Calculated properties

LaAu$_6$Ga$_4$ (space group P$\bar{6}$m2) | DFT-r2SCAN | unscreened plasma energy of free electrons: 5.02 eV | least unscreened plasma energy over polarisations: 4.76 eV | lowest plasmon: 11.90 eV | plasmonic quality −ε1/ε2 at 633 nm: 0.56 | sunlight absorbed by an opaque piece: 33 % | daylight through a 10 nm film: 25 %
RaSr5Te6 (space group C2/m) | r2SCAN+rVV10 | mean Bader charge (Ra): 1.42 e | mean Bader charge (Sr): 1.49 e | mean Bader charge (Te): -1.48 e